Calculated properties

r²SCAN+rVV10 predicts that Zn-Si co-doped wurtzite GaN with 8.33% Zn and 8.33% Si on the cation sites ((0001) film at +2% biaxial strain, one quasi-random Ga40Zn4Si4N48 cell) (remark: not checked against measurements) has a longitudinal wave velocity along the c axis at constant electric displacement of 7.95 km s⁻¹.
LAK on r²SCAN geometries predicts that a Zn atom (neighbours O at 1.81, 1.86 and 2.03 Å; nearest metal Zn at 2.76 Å; 4.17 Å from the defect) at an O vacancy (charge +1; the missing O was bonded to 4 Zn; nearest metals Zn at 1.8 Å, Zn at 1.9 Å, Zn at 2.0 Å, Zn at 2.4 Å and Zn at 3.1 Å) in non-crystalline Ga-Zn oxide of metal composition Ga:Zn = 1:5 (remark: a learned potential made the glass; this form is never the stable one in HSE06) has a N_s↑ − N_s↓ in the atom's PAW sphere of 0.005 electrons, a p contribution to the atom's net spin in its projector augmented-wave (PAW) sphere of 0.002 electrons and a net spin of d character in the atom's projector augmented-wave sphere of 0.000 electrons.